Simulation summary

At the DFT-HSE06 level, a C atom (bonded to 4 Si at 1.88 to 1.93 Å; 0.7 Å into the 4H-SiC from the interface at the C face (000-1) of 4H-SiC) in a stack of 4H-SiC with a nitrided SiO2 dielectric on its polar faces (remark: one small model of the interface) shows an IAO-derived net atomic charge q(C) in the ground state of -1.10 e.